Calculated properties

β-Si3N4 (0001) surface with NH2 and NH coverages of 6.0 and 6.0 nm⁻², loaded with 5.3 nm⁻² HCl, one impact of a neutral 25 eV Ar atom, θ = 0°, aim point 0.1 Å from the topmost Si atom, impact parameters 1.22 Å to H at 4.1 Å above the top and 0.33 Å to H at 3.1 Å above the top, T = 0 K, depth positive below the host's topmost atom and negative above; r²SCAN molecular dynamics (remark: one trajectory, not a mean); projectile depth at 1.2 fs -6.81 Å; projectile depth at 7.1 fs -6.16 Å; projectile depth at 13 fs -5.51 Å; projectile depth at 19 fs -4.88 Å; projectile depth at 24 fs -4.41 Å; projectile depth at 26.5 fs -4.21 Å
diamond cubic Si (space group Fd-3m), Se on Si's site next to Te on Si's site, charge 0; r2SCAN (remark: such values missed their lab check; one k-point can split like atoms by about 0.3 eV; the frozen core may make Si's shifts 10 to 20% too large); initial-state Si 2p BE shift vs. the perfect crystal (avg. of 3 atoms, 3.0 Å from defect center) 0.46 eV; initial-state Si 2p BE shift vs. the perfect crystal (avg. of 3 atoms, 3.5 Å from defect center) 0.57 eV; initial-state Si 2p BE shift vs. the perfect crystal (avg. of 2 atoms, 4.2 Å from defect center) 0.16 eV; initial-state Si 2p BE shift vs. the perfect crystal (avg. of 3 atoms, 4.6 Å from defect center) -0.01 eV; initial-state Si 2p BE shift vs. the perfect crystal (avg. of 3 atoms, 5.2 Å from defect center) 0.04 eV; initial-state Si 2p BE shift vs. the perfect crystal (avg. of 2 atoms, 5.3 Å from defect center) 0.10 eV
gaseous Ru(MeCp), name: (methylcyclopentadienyl)ruthenium; binary-encounter-Bethe (BEB) theory on G0W0 levels//ωB97X-D3(BJ) (remark: not checked against measurements); electron-impact total ionization cross section (TICS) at 8 eV 1.11 Å²; electron-impact total ionization cross section (TICS) at 10 eV 2.81 Å²; electron-impact total ionization cross section (TICS) at 12 eV 4.65 Å²; electron-impact total ionization cross section (TICS) at 15 eV 7.74 Å²; electron-impact total ionization cross section (TICS) at 20 eV 12.8 Å²; electron-impact total ionization cross section (TICS) at 30 eV 19.4 Å²
polar Pca2₁ phase of HfO2 with 6.25 cat.% Gd and compensating vacancies on 1.56% of O sites, coherent with the (111) plane of the polar phase at +3% biaxial strain, in its own most stable orientation, one SQS supercell (Hf30Gd2O63); r²SCAN+rVV10; mean qB(Gd) 2.21 e; mean qB(Hf) 2.73 e; mean qB(O) -1.37 e
AlN(10-10) slab, otherwise clean, reaction GaCl2* → GaCl* + Cl* (decomposition of an adsorbed fragment; the group's Cl moves to a surface Al atom that is three or more bonds from its site, and its Ga atom bonds to a surface N atom that is two bonds from its site) at two bonded surface atoms (Al-H and N-GaCl2), simulation cell of area 1.23 nm²; r²SCAN+rVV10 (remark: the surface rearranged as it relaxed); zero-point correction to the activation barrier (from the start of the path) -0.02 eV
reaction IrCp(CO)2* → Ir(cyclo[CCHCHCHCH])(CO)2* + H* on Ir(111) precovered with 1.2 (Cp) per nm², A = 1.61 nm²; harmonic transition-state theory on optB88-vdW//rev-vdW-DF2 (remark: the same calculation in rev-vdW-DF2 missed its lab check on clean surfaces' barriers; an adsorbate's ring lies on the surface, and has nearly left its metal; may be too fast, as any rise to the separated fragments isn't counted); log10 of the forward rate constant in s⁻¹ at 200 °C 5.3; log10 of the forward rate constant in s⁻¹ at 300 °C 6.7; log10 of the forward rate constant in s⁻¹ at 400 °C 7.8
hydroxylated α-Al2O3(0001), with 15.3 bridging OH per nm², band of the symmetric C-H stretch of CH3 bonded to Si (3 modes per cell) at the reacting site before the step O-SiMe3* + TiCl4 → O-TiCl3* + SiMe3Cl (earlier: SiMe3(NMe2) binds at O-H and loses NMe2 as HNMe2), 1.4 nm² cell; PBEsol; mean bond distance of the stretching bonds 1.105 Å
amorphous In-Ga mixed oxide with a molar In-to-Ga ratio of 2:1, O atom (neighbours In at 2.05 Å (which has 5 O), In at 2.06 Å (5 O), In at 2.16 Å (6 O); 2.6 Å from the defect) at an O vacancy (charge +2; the missing O was bonded to 4 In; nearest metals In at 2.3 Å, In at 2.4 Å, In at 2.5 Å, In at 2.8 Å and In at 3.0 Å); HSE06 on r²SCAN geometries (remark: such values missed their lab check; a learned potential made the glass); ¹⁷O QCC (C_Q) 4.54 MHz; EFG asymmetry parameter η 0.67
additional gold atom in the amorphous HfSiO4 matrix, q = -1, average of the lowest-energy sites of the cells; r2SCAN (remark: a learned potential made the glass); QB(Au) -0.55 e; total magnetic moment 0.0 μB
amorphous In-Ga oxide (In:Ga = 1:2), In atom (with a share of the trapped electrons; neighbours O at 2.10, 2.38 and 2.54 Å; nearest metal Ga at 3.04 Å; 2.52 Å from the defect) at an O vacancy holding one H (charge -1; as H on metal; the missing O was bonded to 1 In and 3 Ga; nearest metals Ga at 1.7 Å, Ga at 1.9 Å, Ga at 2.2 Å, In at 2.5 Å and Ga at 3.4 Å); HSE06 on r²SCAN geometries (remark: such values missed their lab check, which had only other elements; a learned potential made the glass; it may ionize in a larger cell; metals trap two of the electrons, and in HSE06 such forms are almost never as stable as charge +1); ¹¹⁵In C_Q -415 MHz; EFG asymmetry parameter η 0.32
titanium disilicide (TiSi2) (space group No. 63), free-standing wire, 1.47 nm across and running along [100],, wire stoichiometry Ti14Si28, 42 atoms in the 1D unit cell; r2SCAN (remark: magnetic here, unlike the bulk, perhaps spuriously; functionals differ widely on its moments; its moments gain little, and may vanish with more k-points); largest atomic moment, m_max 0.39 μB; minimum local magnetic moment (negative if antiparallel to the largest) -0.03 μB; sum of local magnetic moments per 42-atom cell 0.67 μB
amorphous Ta2O5 with 4.7 OH per nm², reaction O-H* + O-AlMeCl* → (O)2AlCl* + CH4 (later ligand exchange; following O-H* + AlMe2Cl → O-AlMeCl* + CH4; the grafted Al is bonded to one O and two OH of the surface), 1.27 nm² cell; RPBE//r²SCAN+rVV10 (remark: not checked against measurements; one patch of a glass that a learned potential made); reaction energy to the separated products -0.63 eV; E_rxn to the isolated products, best site sampled -0.89 eV; reaction energy ΔE before by-product desorption, products adsorbed -0.54 eV; E_des (product) -0.10 eV